DFT results

vdW-DF3-opt2 run on Ta2Ge (#140), (101) facet, 10.0 Å slab finished: work function φ = 4.28 eV
hybrid DFT (HSE06) run on SrCu4Sn2 (I4/mcm), (101) surface, 8.4 Å film finished: work function φ = 3.88 eV
r2SCAN+SOC run on BaPdZn2 (Cmcm), (001) surface, 11.3 Å film finished: density of states within about 0.2 eV of the Fermi energy = 0.463 states/eV per atom
hybrid DFT (HSE06) run on Mn2YPN (#63), substitutional lanthanum on the yttrium site, sublattice concentration 1/6 finished: density of states within about 0.4 eV of the Fermi energy = 0.331 states/eV per atom, spin polarisation in the vicinity of the Fermi level = 1.97 %, M_tot per cell = 35.33 μ_B, maximum local spin moment = 2.693 μ_B
v2-sregTM run on CsCOF3 (P21/c), neutral F vacancy (2-fold site), 24-atom cell finished: calculated occupied-unoccupied gap = 1.875 eV
hybrid DFT (HSE06) run on Sc8C2BiPb3 (#38) finished: V/N = 21.6 Å³ per atom
r2SCAN+SOC run on VNb2HfC4 (#139), (100) facet, 6.6 Å slab finished: calculated energy band gap = 0.00 eV
hybrid DFT (HSE06) run on Cu2SiSSe2 (Cmc21), (100) surface, 17.0 Å film finished: avg. NN distance rNN = 2.244 Å, slab thickness between the outermost nuclei = 15.40 Å, minimum nearest-neighbour distance = 2.197 Å
rev-vdW-DF2 run on TaZrHfSe6 (#156), substitutional niobium on the tantalum site, sublattice concentration 1/4 finished: density of states within about 0.4 eV of the Fermi energy = 0.293 states/eV per atom
hybrid DFT (HSE06) run on BiIn2Pd8 (#123), neutral indium vacancy, periodic cell with 33 atoms finished: density of states within about 0.4 eV of the Fermi energy = 0.394 states/eV per atom
MACE-MPA-0 (machine-learned potential) run on YbCs2Cl4 (#139), (100) facet, 10.6 Å slab finished: surface energy per unit area = 0.22 J m⁻²
hybrid DFT (HSE06) run on TaAg3Se2Te2 (#35), neutral antisite selenium on the silver sublattice (site 1 of 2), periodic cell with 32 atoms finished: calculated largest gap near EF = 1.386 eV, calculated occupied-unoccupied gap = 0.421 eV, M_tot per cell = 1 μ_B, maximum local spin moment = 0.200 μ_B
revTPSS run on HgNa4P2 (#166), (11-20) facet, 12.4 Å slab finished: calculated energy band gap = 0.83 eV
hybrid DFT (HSE06) run on chalcopyrite cadmium tin phosphide (#122), substitutional mercury on the cadmium site, sublattice concentration 1/8 finished: substitution energy E_sub = 0.57 eV
DFT (PBEsol) run on AgBa2SbO6 (#87) finished: softest optical mode frequency at q = 0 (negative if unstable) = 95.45 cm^-1
hybrid DFT (HSE06) run on Sn2CaK2S4 (#12), (100) facet, 19.5 Å slab finished: surface energy per unit area = 0.25 J m⁻²
DFT (LDA) run on HgMgI2 (#194), neutral mercury vacancy, 32-atom supercell, elemental reference states (remark: doubtful: it includes the strain energy of another functional's geometry) finished: energy of formation = -0.66 eV
DFT (r2SCAN) run on Ga4ZnCu3Ca2 (#115), neutral antisite gallium on the copper sublattice (5-fold site), periodic cell with 30 atoms finished: mean radial shift ⟨Δr⟩ of the defect's first neighbours (negative if inward) = 0.073 Å, displacement d_max of the most displaced host atom = 0.264 Å
DFT (r2SCAN) run on KNa2YBr3Cl3 (P1) (remark: doubtful) finished: hole effective mass mh* harmonically averaged over directions = 5.165 m_e
optB88-vdW run on Sn3Ge3Si (#8) finished: calculated occupied-unoccupied gap = 0.000 eV
DFT (r2SCAN) run on NbTa (#227), substitutional titanium on the niobium site, sublattice concentration 1/16 finished: unit cell dimension a = 6.606 Å, mean dopant–neighbour distance over the 8 closest atoms = 2.870 Å, volume change per atom = -0.234 %
DFT (PBEsol) run on In5N3As2 (#166) finished: V/N = 16.3 Å³ per atom
DFT (PBEsol) run on CdAg2Ca5 (#69), substitutional magnesium on the silver site, sublattice concentration 1/8 finished: density of states within about 0.4 eV of the Fermi energy = 0.750 states/eV per atom
DFT (r2SCAN) run on Ti2As, (001) film, about 14 Å thick, with Zr for the outermost Ti finished: work function φ = 3.40 eV